First-principles data

With r2SCAN+rVV10 with HSE06 band edges, we obtain for a F-on-O antisite (F_O) in Te2O3F2 (P-1) (2i site at (0.14, 0.68, 0.07)) (remark: further charges may be stable) a full width at half maximum of the emission band at 300 K for hole capture at charge -1 of 0.76 eV. With r2SCAN with HSE06 band edges, we obtain for P on Si's site in LiSi2N3 (Cmc21) (remark: further charges may be stable) a full width at half maximum of the emission band at 300 K for hole capture at charge -3 of 0.79 eV. Calculations on the (102) surface plane of ordered Mg0.25Cd0.25Zn0.5Te (I-42m) (outermost layer MgCdZn2Te4, subsurface MgCdZn2Te4, from the bulk band edges) with HSE yield an electron affinity of 3.6 eV. With r²SCAN, we obtain for a neutral S-site vacancy (V_S) in ZnS2 (Pa-3) (S-rich limit) a formation enthalpy of 0.8 eV. Calculations on the (001) surface of Ti2VC2 (C2/m) (ending in V over TiC) with r²SCAN yield an isotropic surface stress f (tensile positive) of 1.1 N/m. Calculations on a Sc-on-Ca antisite (Sc_Ca) in CaSc2O4 (Fd-3m) with HSE (remark: further charges may be stable) yield a (0/+) CTL above the VBM of 5.52 eV and a (0/+) CTL below the CBM of 0.05 eV. With r²SCAN, we obtain for a random alloy of In0.5La1.5O3 (Ia-3) an average In–O nearest-neighbor distance of 2.28 Å and an average La–O nearest-neighbor distance of 2.43 Å. With r2SCAN+rVV10 with HSE06 band edges, we obtain for Ta on Ag's site in Ag3TaS4 (P-43m) (in the growth that favours it most) a defect formation energy with E_F halfway between the VBM and CBM of 3.55 eV. Calculations on Sb on Si's site next to interstitial Si in diamond cubic Si (Fd-3m) with HSE (remark: the host may rearrange around Sb_Si–Si_i(-1)) yield a complex binding energy (Sb_Si• + Si_i′ + e⁻ -> (Sb_Si–Si_i)′, positive = bound) of 0.59 eV. With r2SCAN with HSE06 band edges, we obtain for interstitial H (H_i) in SnB4O7 (Pmn2_1) (growth conditions most conducive to defect formation) a defect formation energy with E_F halfway between the VBM and CBM of 1.63 eV. With HSE, we obtain for Ru on Sn's site in rutile SnO2 (P42/mnm) (remark: further charges may be stable) a ZPL energy for electron capture by the +1 charge state of 1.57 eV, a relaxation energy for electron capture in charge state +1 of 0.66 eV, an average vibrational quantum for electron capture by a centre of charge +1 of 78 meV, a lower limit of the Huang-Rhys parameter for electron capture at q = +1 of 8.4, a classical barrier for electron capture by multiphonon emission at a center of charge +1 of 0.31 eV and a photoluminescence peak energy for radiative recombination of a conduction-band electron with the defect in charge state +1 of 0.91 eV. With r2SCAN+rVV10 with HSE06 band edges, we obtain for Li replacing Zn (Li_Zn) in ordered Mg0.5Zn0.5Se (Pmn2_1) (remark: further charges may be stable) a (−/0) CTL above the VBM of 0.59 eV and a (−/0) CTL below the CBM of 2.39 eV.